* Ni in place of one Si atom 6.1 Å below the Si-terminated CoSi2(111) surface: rev-vdW-DF2 (remark: this method missed its lab check on pure metals; the thin clean slab is slightly more stable with its upper planes slid) substitutional incorporation energy of Ni from its ferromagnetic elemental solid, with the displaced Si placed in solid Si 0.66 eV
* As in place of one Rh atom 4.5 Å below the stepped Rh(211) surface: RPBE on rescaled rev-vdW-DF2 geometries (remark: the same calculation in rev-vdW-DF2 missed its lab check on pure metals) ΔE_sub (As from AsH3(g) − 3/2 H2(g), Rh to Rh(s)) -0.30 eV
* Ni_Al in Al3Ta(110) (Al termination, depth 4.0 Å): r²SCAN+rVV10 on rescaled rev-vdW-DF2 geometries (remark: the same calculation in rev-vdW-DF2 missed its lab check on pure metals) substitutional incorporation energy of Ni from its ferromagnetic elemental solid, with the displaced Al placed in solid Al 0.84 eV
* Ru/Si-terminated CsCl-type RuSi(110) with one Ru atom replaced by In at a depth of 4.2 Å: rev-vdW-DF2 (remark: this method missed its lab check on pure metals) ΔE_sub (In from InH3(g) − 3/2 H2(g), Ru to Ru(s)) 2.22 eV
* Br substituting for one Si atom in the top layer of the Co/Si-terminated CoSi(100) surface, optimized geometry has Br off its nominal site: r²SCAN+rVV10 on rescaled rev-vdW-DF2 geometries (remark: the same calculation in rev-vdW-DF2 missed its lab check on pure metals; the slab may have a lower magnetic state; the clean slab may be magnetic) reaction energy for substituting Br for Si, consuming HBr(g) and yielding ½ H2(g) and Si(s) 0.12 eV
* In-doped Ir(111) (one substitutional In in the topmost layer): r²SCAN+rVV10 on rescaled rev-vdW-DF2 geometries (remark: the same calculation in rev-vdW-DF2 missed its lab check on pure metals) ΔE_sub (In from InH3(g) − 3/2 H2(g), Ir to Ir(s)) -3.57 eV, segregation energy E_seg with respect to the same type of site at a depth of 4.4 Å (negative if this site is favoured) -2.13 eV
* F in place of one Al atom 2.1 Å below the Al/Ni-terminated NiAl(110) surface, F relaxes off the site: r²SCAN+rVV10 on rescaled rev-vdW-DF2 geometries (remark: the same calculation in rev-vdW-DF2 missed its lab check on pure metals; metastable, as a structure with a displaced host atom lies over 1 eV lower) reaction energy for substituting F for Al, consuming HF(g) and yielding ½ H2(g) and Al(s) 3.94 eV, segregation energy E_seg with respect to the same type of site at a depth of 4.2 Å (negative if this site is favoured) 0.19 eV
* substitutional Pd on one Si site 4.4 Å below the Si-terminated C54-TiSi2(111) surface, a < b < c setting: r²SCAN+rVV10 on rescaled rev-vdW-DF2 geometries (remark: the same calculation in rev-vdW-DF2 missed its lab check on pure metals; the clean surface is partly reconstructed) substitutional formation energy E_form (Pd supplied by solid palladium, Si removed to solid silicon) 0.74 eV